First-principles data

r2SCAN gives the Sc-Hf-Pb compound Sc3Hf2Pb3 [P63/mcm] a mass density of 9.77 g cm⁻³, an E_compound − E_competing phases of 31 meV/atom, a cohesive energy of 4.57 eV/atom and a density of states at the Fermi level of 0.72 per eV per atom.